DFT results

[HSE06 on r²SCAN+rVV10 geometries] slab model of the monoclinic ZrO2 (110) surface (P21/c, free-standing, 3 cation layers), clean surface (remark: not checked against measurements; the k-mesh can miss a band edge): electron affinity χ referenced to the bulk CBM on the side with the higher vacuum level = 1.51 eV, electron affinity from the bulk CBM at the surface with the lower vacuum level = 1.39 eV